DFT results

Within DFT-r2SCAN, KPdH2 in P4/mmm (element: H) is found to have a mean binding energy of the H of 0.78 eV per atom, a swelling with the H, against the emptied crystal of 22.7 % and an energy above rivals with all the H removed of 273 meV per atom.